Compound & Space group & System & Theory & Remark & Result \\
\hline
θ-aluminum oxide & - & vacancy-H pair (V(Al)–H(i)), ground-state structure at each charge state q & HSE & the supercell may bias an open shell's anisotropy; not checked against measurements & strain derivative of the formation energy in charge state 0 under tensile biaxial strain in the (001) plane 97 meV/%; dE_f/dε (uniaxial stress ∥ [100], tensile ε > 0, q = 0) -23 meV/% \\
bixbyite indium(III) oxide & - & F-N pair (F(O)–N(O)), ground-state structure at each charge state q & DD-r2SCAN & the supercell may bias an open shell's anisotropy; not checked against measurements & min. slope of formation energy vs. (001) biaxial tensile strain across orientational variants of the defect, q = +1, EF = VBM -73 meV/%; maximum dE_f/dε over defect orientations for biaxial tensile strain in the (001) plane, q = +1, EF at the VBM -29 meV/%; strain derivative of the defect formation energy for uniaxial stress along [110] (tensile strain positive), charge state +1, EF at the VBM, minimum over defect orientations -52 meV/%; maximum strain derivative of the defect formation energy over orientations, uniaxial tension along [110], charge state +1, Fermi level at the VBM 2 meV/% \\
IGZO & P2/m & Mg-O pair (Mg(Zn)–O(i)), cation-ordered supercell, global-minimum configuration found per charge state & DD-r2SCAN & the supercell may bias an open shell's anisotropy; not checked against measurements & linear strain dependence of the formation energy under in-plane biaxial tension on (001), defect charge +1, Fermi level pinned at the valence band edge -17 meV/%; rate of change of formation energy with axial tensile strain, stress applied along [100] only, charge +1, electron chemical potential at the valence band maximum -15 meV/% \\
ferroelectric orthorhombic hafnia & - & C-vacancy pair (C(O)–V(O)), ground-state structure at each charge state q & HSE & not checked against measurements & linear strain dependence of the formation energy under in-plane biaxial tension on (001), defect charge -4, Fermi level pinned at the valence band edge -132 meV/%; rate of change of formation energy with axial tensile strain, stress applied along [100] only, charge -4, electron chemical potential at the valence band maximum 93 meV/% \\
β-gallium(III) oxide & - & C incorporated on the O sublattice (C(O)), ground-state structure at each charge state q & r²SCAN & the supercell may bias an open shell's anisotropy; not checked against measurements & linear strain dependence of the formation energy under in-plane biaxial tension on (001), defect charge -1, Fermi level pinned at the valence band edge -154 meV/%; rate of change of formation energy with axial tensile strain, stress applied along [100] only, charge -1, electron chemical potential at the valence band maximum -29 meV/% \\
cubic Sc2O3 & Ia-3 & F on O's site, in its lowest form at each charge & HSE & the supercell may bias an open shell's anisotropy; not checked against measurements & min. slope of formation energy vs. (001) biaxial tensile strain across orientational variants of the defect, charge 0 -59 meV/%; maximum dE_f/dε over defect orientations for biaxial tensile strain in the (001) plane, charge state 0 -43 meV/%; strain derivative of the defect formation energy for uniaxial stress along [110] (tensile strain positive), charge state 0, minimum over defect orientations -27 meV/%; maximum ∂E_form/∂ε over orientations, uniaxial tension along [110] with lateral relaxation, charge state 0 -7 meV/% \\
β-silicon nitride & P63/m & nitrogen–silicon divacancy (V(N)–V(Si)), ground-state structure at each charge state q & r²SCAN & the supercell may bias an open shell's anisotropy; not checked against measurements & strain derivative of the formation energy in charge state 0 under tensile biaxial strain in the (001) plane -172 meV/%; strain derivative of the defect formation energy for uniaxial stress along [100] (tensile strain positive), charge state 0, minimum over defect orientations -117 meV/%; maximum ∂E_form/∂ε over orientations, uniaxial tension along [100] with lateral relaxation, charge state 0 -1 meV/% \\
monoclinic zirconium dioxide & P21/c & Os incorporated on the Zr sublattice (Os(Zr)), ground-state structure at each charge state q & r²SCAN & the supercell may bias an open shell's anisotropy; not checked against measurements & strain derivative of the formation energy in charge state 0 under tensile biaxial strain in the (001) plane 96 meV/%; dE_f/dε (uniaxial stress ∥ [100], tensile ε > 0, q = 0) 3 meV/% \\
ordered Hf0.5Zr0.5O2 & Pc & Cu incorporated on the Hf sublattice (Cu(Hf)), ordered phase of the alloy, minimum-energy defect configuration at each q & HSE & the supercell may bias an open shell's anisotropy; not checked against measurements & linear strain dependence of the formation energy under in-plane biaxial tension on (001), defect charge -2, Fermi level pinned at the valence band edge 25 meV/%; rate of change of formation energy with axial tensile strain, stress applied along [100] only, charge -2, electron chemical potential at the valence band maximum 35 meV/% \\
rutile stannic oxide & P42/mnm & Al-vacancy pair (Al(Sn)–V(O)), ground-state structure at each charge state q & HSEsol & the supercell may bias an open shell's anisotropy; not checked against measurements & linear strain dependence of the formation energy under in-plane biaxial tension on (001), defect charge +2, Fermi level pinned at the valence band edge 93 meV/%; strain derivative of the defect formation energy for uniaxial stress along [100] (tensile strain positive), charge state +2, EF at the VBM, minimum over defect orientations 18 meV/%; maximum strain derivative of the defect formation energy over orientations, uniaxial tension along [100], charge state +2, Fermi level at the VBM 18 meV/% \\
rocksalt magnesia & - & Os incorporated on the Mg sublattice (Os(Mg)), ground-state structure at each charge state q & r²SCAN & the supercell may bias an open shell's anisotropy; not checked against measurements & min. slope of formation energy vs. (001) biaxial tensile strain across orientational variants of the defect, q = +1, EF = VBM -48 meV/%; maximum dE_f/dε over defect orientations for biaxial tensile strain in the (001) plane, q = +1, EF at the VBM -23 meV/%; strain derivative of the defect formation energy for uniaxial stress along [110] (tensile strain positive), charge state +1, EF at the VBM, minimum over defect orientations -23 meV/%; maximum strain derivative of the defect formation energy over orientations, uniaxial tension along [110], charge state +1, Fermi level at the VBM -11 meV/% \\
alpha-quartz SiO2 & P3221 & F on O's site next to a vacancy of Si, in its lowest form at each charge & HSE & the supercell may bias an open shell's anisotropy; not checked against measurements & strain derivative of the formation energy in charge state 0 under tensile biaxial strain in the (001) plane -73 meV/%; strain derivative of the defect formation energy for uniaxial stress along [100] (tensile strain positive), charge state 0, minimum over defect orientations -57 meV/%; maximum ∂E_form/∂ε over orientations, uniaxial tension along [100] with lateral relaxation, charge state 0 7 meV/% \\
cubic yttria & - & Cu incorporated on the Y sublattice (Cu(Y)), ground-state structure at each charge state q & DD-r2SCAN & the supercell may bias an open shell's anisotropy; not checked against measurements & min. slope of formation energy vs. (001) biaxial tensile strain across orientational variants of the defect, q = -1, EF = VBM 28 meV/%; maximum dE_f/dε over defect orientations for biaxial tensile strain in the (001) plane, q = -1, EF at the VBM 38 meV/%; strain derivative of the defect formation energy for uniaxial stress along [110] (tensile strain positive), charge state -1, EF at the VBM, minimum over defect orientations -26 meV/%; maximum strain derivative of the defect formation energy over orientations, uniaxial tension along [110], charge state -1, Fermi level at the VBM 55 meV/% \\
rutile germania & - & Cu incorporated on the Ge sublattice (Cu(Ge)), ground-state structure at each charge state q & HSE & the supercell may bias an open shell's anisotropy; not checked against measurements & linear strain dependence of the formation energy under in-plane biaxial tension on (001), defect charge -1, Fermi level pinned at the valence band edge -34 meV/%; rate of change of formation energy with axial tensile strain, stress applied along [100] only, charge -1, electron chemical potential at the valence band maximum -9 meV/% \\
hexagonal La2O3 & P-3m1 & Y on La's site, in its lowest form at each charge & HSE & the supercell may bias an open shell's anisotropy; not checked against measurements & linear strain dependence of the formation energy under in-plane biaxial tension on (001), defect charge +1, Fermi level pinned at the valence band edge 24 meV/%; strain derivative of the defect formation energy for uniaxial stress along [100] (tensile strain positive), charge state +1, EF at the VBM, minimum over defect orientations 3 meV/%; maximum strain derivative of the defect formation energy over orientations, uniaxial tension along [100], charge state +1, Fermi level at the VBM 6 meV/% \\